DFT results

According to GGA-PBEsol, Cu3V2Sb4 (P63/mmc) (-2.25% uniaxial strain along [1-100]) has a density of states N(E) averaged over approximately EF ± 0.4 eV of 0.452 states/eV per atom, a strain energy of 5.080 meV atom⁻¹ and a stress along the uniaxial loading direction (positive for tension) of -3.933 GPa.
At the MACE-MPA-0 (machine-learned potential) level, Zn₅Cd₂O₇ (R3m) shows a formation energy from the elements of -1.41 eV atom⁻¹.